compound & symmetry & system & theory & remark & result \\
\hline
monoclinic Zr$_{5}$Ir$_{2}$ & C2/c & Mössbauer hyperfine parameters of 193Ir & r²SCAN & - & quadrupole splitting (Ir) 4.11 mm/s; field gradient Vzz (Ir) 24.1 ×10²¹ V/m²; field gradient's asymmetry (Ir) 0.82 \\
a-Ge$_{38}$Se$_{34}$As$_{28}$ & - & - & r²SCAN with HSE06's shift & a learned potential made the glass & refractive index at 1550 nm 3.612 \\
cubic MnNiPtIn & F-43m & - & r²SCAN & elastically unstable & elastic constant (C11) 118 GPa; elastic constant (C12) 171 GPa; elastic constant (C44) 76.4 GPa \\
hexagonal Zr$_{3}$Co$_{2}$Au$_{3}$ & P-62m & - & r²SCAN with spin–orbit coupling & - & magnetic anisotropy constant -0.16 MJ/m³; magnetic anisotropy energy -0.070 meV per magnetic atom \\
K2LiBO3 & C2 & - & r²SCAN & - & rms displacement along one axis at 298 K (K) 0.144 Å; rms displacement along one axis at 298 K (Li) 0.117 Å; rms displacement along one axis at 298 K (B) 0.102 Å; rms displacement along one axis at 298 K (O) 0.124 Å \\
InNbO4 & C2/m & In vacancy & r²SCAN with HSE06 band edges & further charges may be stable & transition level above valence band (+3/+2) 0.51 eV \\
wolframite-type scandium orthotantalate & - & point defect $\mathrm{Ti_{Ta}}$, defect formation energy minimized over growth conditions & r²SCAN with HSE06 band edges & further charges may be stable & formation energy with Fermi level in mid gap -0.05 eV \\
bismuth disulfide (10-1)/strontium hafnate (010) junction & - & - & r²SCAN+rVV10 with HSE06 band edges & this method missed its lab check & conduction offset (film less substrate) -2.53 eV \\
monoclinic Rb$_{2}$LiNpCl$_{6}$ & C2/m & - & r²SCAN+rVV10 & - & calculated band gap 1.84 eV \\
tetragonal SrIrGe$_{3}$ & I4mm & - & r²SCAN & - & field gradient Vzz (Ir) -1.30 ×10²¹ V/m²; field gradient's asymmetry (Ir) 0.00 \\
single-layer bismuth oxyiodide in contact with CuZn(110) & - & - & r²SCAN+rVV10 with HSE06 band edges & this method failed a lab check: a barrier's change between two contacts, against spectra & electron barrier -0.408 eV \\
TlAuSnTe2 & P2/c & - & r²SCAN+rVV10 & - & field gradient Vzz (Au) 30.9 ×10²¹ V/m²; field gradient's asymmetry (Au) 0.74; quadrupole coupling size (Au) 408 MHz; highest NQR line (Au) 222 MHz \\
Sr3MgIr2O9 & P-3m1 & 193Ir Mössbauer spectrum & r²SCAN & - & quadrupole splitting (Ir) -0.30 mm/s; field gradient Vzz (Ir) -1.95 ×10²¹ V/m²; field gradient's asymmetry (Ir) 0.00 \\
orthorhombic Sr$_{2}$RhIrSn$_{4}$ & Amm2 & - & r²SCAN & - & field gradient's asymmetry (Rh) 0.14; field gradient Vzz (Ir) -11.2 ×10²¹ V/m²; field gradient's asymmetry (Ir) 0.30; quadrupole coupling size (Ir) 222 MHz; highest NQR line (Ir) 112 MHz \\
cotunnite hafnium dioxide & Pnma & point defect $\mathrm{F_{O}}$, multiplicity 4, Wyckoff letter c, fractional position 0.48, 0.25, 0.84 & r²SCAN with HSE06 band edges & further charges may be stable & transition level above valence band (+1/0) 4.96 eV \\
monoclinic HfZr$_{5}$C$_{5}$ & C2/m & - & r²SCAN & - & permittivity at 633 nm (ε1) 1.0 \\
orthorhombic SbAsS$_{3}$ & Pnma & - & HSE06 with spin–orbit coupling & - & undoped Seebeck coefficient (a, 900 K) -115 μV/K \\
half-Heusler TiRhSb & - & hole transport & HSE06 with spin–orbit coupling & - & highest power factor over relaxation time (300 K) 15 ×10¹⁰ W/(m K² s); highest power factor over relaxation time (600 K) 49 ×10¹⁰ W/(m K² s); highest power factor over relaxation time (900 K) 88 ×10¹⁰ W/(m K² s) \\
Ga4TiO8 & C2/m & O vacancy, site 4i at 0.17 0 0.22 & DD-RSH-CAM & further charges may be stable & transition level below conduction band (+2/+1) 1.27 eV \\
tetragonal Y$_{2}$FeAuC & P4/mmm & - & r²SCAN with spin–orbit coupling & - & orbital moments (spins along c, Au) -0.014 μB; orbital moments (spins along a, Fe) 0.020 μB \\
monoclinic Sr$_{3}$Ir$_{2}$O$_{7}$ & P2/c & Mössbauer hyperfine parameters of 193Ir & r²SCAN & - & quadrupole splitting (Ir) 3.47 mm/s; field gradient Vzz (Ir) 22.2 ×10²¹ V/m²; field gradient's asymmetry (Ir) 0.27 \\
monoclinic ordered Zr$_{0.5}$Ti$_{0.5}$O$_{2}$ & P2/c & point defect $\mathrm{Nb_{Ti}}$ & r²SCAN with HSE06 band edges & further charges may be stable & transition level above valence band (+1/0) 4.08 eV; transition level below conduction band (+1/0) 0.67 eV \\
monoclinic La$_{4}$NiAu & P2$_{1}$/m & - & r²SCAN & - & quadrupole coupling size (Au) 326 MHz; highest NQR line (Au) 172 MHz \\
cubic YbPd$_{3}$B & Pm-3m & - & r²SCAN & - & lowest plasmon 12.90 eV \\